First-principles data

| crystal | space group | functional | remark | result |
|---|---|---|---|---|
| CrSSe | P2/m, No. 10 | LDA (VWN) | doubtful | density of states within about 0.2 eV of the Fermi level 0.586 states/eV per atom |
| AgIn2 intermetallic | I4/mmm, No. 139 | revPBE | - | density of states within about 0.2 eV of the Fermi level 0.366 states/eV per atom; mean Fermi velocity 12.26 10⁵ m/s |